Calculations on ordered Hf0.5Zr2.5N2 in C2/m with r²SCAN yield a calculated energy gap of 0.00 eV. Calculations on SrCe2O4 in Pnma with r2SCAN+U yield a calculated energy gap of 0.73 eV.